When the reaction Sc(NMe3)* + 3 F* → Sc vacancy + ScF3(NMe3)(g) at a top Sc atom (originally bonded to 5 F) on fivefold site of ScF₃(100) (surface unit cell of 1.62 nm²) is calculated with r2SCAN+rVV10 (remark: not checked against measurements; includes a rearrangement of the surface; the vacancy's form may be peculiar to r2SCAN+rVV10), the energy cost of releasing the etch product from the surface into the gas phase is 5.47 eV. We ran ωB97M-V//r2SCAN+rVV10 on the reaction Al(NH3)* + 3 F* → Al vacancy + AlF3(NH3)(g) at a top Al atom (originally bonded to 5 F) on glassy AlF₃ (surface unit cell of 1.39 nm²) (remark: not checked against measurements; a state may be metastable; one site of one small amorphous model) and found that its energy cost of releasing the etch product from the surface into the gas phase is 3.69 eV. When the reaction Fe(CH3)2* + F* → Fe vacancy + FeF(CH3)2(g) at a top Fe atom (originally bonded to 5 F) on FeF3(01-12) at its fivefold site (1.33 nm² cell) is calculated with HSE06-D3(BJ)//r2SCAN+rVV10 (remark: not checked against measurements; a state may be metastable; its electronic state is in doubt), the energy cost of releasing the etch product from the surface into the gas phase is 3.10 eV. When the reaction NiCl2(NH3)* + 2 H* (on O) → Ni vacancy holding 2 H + NiCl2(NH3)(g) at a top Ni atom (originally bonded to 5 O) on clean NiO(100) slab (surface unit cell of 1.38 nm²) is calculated with r2SCAN+rVV10 (remark: not checked against measurements), the energy cost of releasing the etch product from the surface into the gas phase is 2.99 eV. When the reaction GaCl3(N2H4)2* + 3 H* (on O) → Ga vacancy holding 3 H + GaCl3(N2H4)2(g) at a top Ga atom (originally bonded to 3 O) on bare (010) face of beta-phase Ga₂O₃ (surface unit cell of 1.37 nm²) is calculated with r2SCAN+rVV10 (remark: not checked against measurements; a state may be metastable; the surface is metastable, as it has a lower form), the energy cost of releasing the etch product from the surface into the gas phase is 4.25 eV. We ran RPBE//r2SCAN+rVV10 on the reaction Zr(OCH3)2* + 2 F* → Zr vacancy + ZrF2(OCH3)2(g) at a top Zr atom (originally bonded to 6 F) on glassy ZrF₄ (surface unit cell of 1.39 nm²) (remark: not checked against measurements; one site of one small amorphous model) and found that its energy cost of releasing the etch product from the surface into the gas phase is 1.61 eV. We ran ωB97M-V//r2SCAN+rVV10 on the reaction MgCl2(PEt3)* + 2 H* (on O) → Mg vacancy holding 2 H + MgCl2(PEt3)(g) at a top Mg atom (originally bonded to 5 O) on clean MgO(100) slab (surface unit cell of 1.41 nm²) (remark: not checked against measurements; a state may be metastable) and found that its energy cost of releasing the etch product from the surface into the gas phase is 3.15 eV. We ran r2SCAN+rVV10 on the reaction La(acnac)3* → La vacancy + La(acnac)3(g) (acnac = 4-iminopent-2-en-2-olate) at a top La atom (originally bonded to 8 Cl) on LaCl3(10-10) (1.96 nm² cell) (remark: not checked against measurements; a state may be metastable) and found that its energy cost of releasing the etch product from the surface into the gas phase is 4.54 eV. We ran ωB97M-V//r2SCAN+rVV10 on the reaction Al(NH2)3* → Al vacancy + Al(NH2)3(g) at a top Al atom (originally bonded to 3 O and 3 F) on fluorinated α-Al₂O₃ (0001) surface with an F coverage of 15.3 nm⁻² (surface unit cell of 1.37 nm²) (remark: not checked against measurements) and found that its energy cost of releasing the etch product from the surface into the gas phase is 5.04 eV. When the reaction In(OiPr)* + 2 F* → In vacancy + InF2(OiPr)(g) at a top In atom (originally bonded to 3 O and 3 F) on fluorinated In₂O₃(111) surface of the bixbyite phase at a F coverage of 3.4 nm⁻² (surface unit cell of 1.78 nm²) is calculated with rev-vdW-DF2//r2SCAN+rVV10 (remark: not checked against measurements), the energy cost of releasing the etch product from the surface into the gas phase is 5.86 eV. We ran rev-vdW-DF2//r2SCAN+rVV10 on the reaction Ga(acac)3* → Ga vacancy + Ga(acac)3(g) at a top Ga atom (originally bonded to 6 F) on GaF₃(01-12) (6-fold coordinated site) (surface unit cell of 2.01 nm²) (remark: not checked against measurements; a state may be metastable) and found that its energy cost of releasing the etch product from the surface into the gas phase is 2.88 eV. When the reaction CoCl2(py)* + 2 H* (on O) → Co vacancy holding 2 H + CoCl2(py)(g) (py = pyridine) at a top Co atom (originally bonded to 5 O) on clean CoO(100) slab (surface unit cell of 1.42 nm²) is calculated with rev-vdW-DF2//r2SCAN+rVV10 (remark: not checked against measurements; a structure isn't fully relaxed; its electronic state is in doubt), the energy cost of releasing the etch product from the surface into the gas phase is 2.76 eV. We ran rev-vdW-DF2//r2SCAN+rVV10 on the reaction Sn(C2H5)2* + 2 F* → Sn vacancy + SnF2(C2H5)2(g) at a top Sn atom (originally bonded to 5 O and 1 F) on fluorinated (110)-oriented rutile SnO₂ with a surface fluorine concentration of 9.3 atoms nm⁻² (surface unit cell of 1.29 nm²) (remark: not checked against measurements; a state may be metastable; sensitive to the slab's thickness) and found that its energy cost of releasing the etch product from the surface into the gas phase is 2.55 eV. When the reaction Hf* + 4 F* → Hf vacancy + HfF4(g) at a top Hf atom (originally bonded to 6 F; already out on the surface, 6.3 Å from its lattice site) on F-covered monoclinic HfO₂(-111), 18.3 F atoms/nm² (rebuilt surface structure, A_cell = 1.31 nm²) is calculated with RPBE//r2SCAN+rVV10 (remark: not checked against measurements; the surface has many rebuilt forms, and lower ones may exist; the surface is metastable, as it has a lower form), the energy cost of releasing the etch product from the surface into the gas phase is 0.91 eV. We ran RPBE//r2SCAN+rVV10 on the reaction Mg(OH)2* → Mg vacancy + Mg(OH)2(g) at a top Mg atom (originally bonded to 5 F) on (110) facet of MgF₂ (surface unit cell of 1.58 nm²) (remark: not checked against measurements) and found that its energy cost of releasing the etch product from the surface into the gas phase is 4.44 eV. We ran r2SCAN+rVV10 on the reaction Cr(hfac)2* + F* → Cr vacancy + CrF(hfac)2(g) at a top Cr atom (originally bonded to 5 F) on fivefold site of CrF₃(01-12) (surface unit cell of 1.27 nm²) (remark: not checked against measurements; a state may be metastable; includes a rearrangement of the surface) and found that its energy cost of releasing the etch product from the surface into the gas phase is 5.91 eV.